We ran r2SCAN+D4 on a neutral vacant Cd site (4-fold site) in orthorhombic Cd₂OS [Pnma, No. 62] (supercell size: 32 atoms, reference: pure elements) and found that its formation energy is 4.15 eV. We ran PBEsol on a (001)-oriented slab of WCr (thickness ≈ 12 Å) and found that its a-axis lattice constant is 3.005 angstrom, its mean NN distance is 2.528 angstrom and its thickness between the outermost atoms is 10.06 angstrom. When orthorhombic ordered BeHg₀.₅Zn₀.₅Se₀.₅Te₁.₅ [Pmm2, No. 25] is calculated with r²SCAN, the electron effective mass m* is 0.20 mₑ. We ran r2SCAN+SOC on the neutral N self-interstitial in tetragonal ordered Zr₀.₈Ti₀.₂N [I4/m, No. 87] (30-site supercell) and found that its density of states N(E) averaged over approximately E_F ± 0.4 eV is 0.333 states/eV per atom. When monoclinic Y₄AsP₂Se [P2/m, No. 10] is calculated with rev-vdW-DF2, the density of states N(E) averaged over approximately E_F ± 0.4 eV is 0.230 states/eV per atom. We ran GAM on an isolated sheet of triclinic LiInI₄O₁₂ [P1̄, No. 2] (2 ML) and found that its electron affinity χ is 3.35 eV. We ran r²SCAN on a neutral vacant As site (site 6 of 6) in rhombohedral In₃Ga₄PAs₆ [R3m, No. 160] (42-site supercell) (remark: doubtful) and found that its calculated width of the largest electronic gap close to E_F is 0.232 eV. We ran PET-OMat-S (machine-learned potential) on the (110) surface of Pb4CdS5 [I4] (12.9 Å film) and found that its surface energy σ is 0.19 J m-2. When a tetragonal Ag₃Te₂(001) slab [P4̄2₁m, No. 113] (5.1 Å thick layer) is calculated with r²SCAN, the calculated band gap E_g is 0.00 eV. We ran PET-OMat-S (machine-learned potential) on a neutral vacant Ru site in tetragonal SrLaRu₂Ge₂ [P4mm, No. 99] (supercell size: 24 atoms, reference: pure elements) and found that its formation energy is 1.32 eV. When orthorhombic LiRuO₃ [Pnma, No. 62] is calculated with PBEsol+DMFT, the maximum long-time d-shell magnetic moment in the paramagnetic phase is 0.899 Bohr magnetons, the largest unscreened (instantaneous) d-shell local moment is 1.877 Bohr magnetons and the quasi-particle mass in units of the bare band mass is 2.029. We ran r2SCAN+rVV10 on an orthorhombic Sc₅ZrRh₆(010) slab [Cmmm, No. 65] (6.7 Å thick layer) and found that its work function φ is 4.09 eV.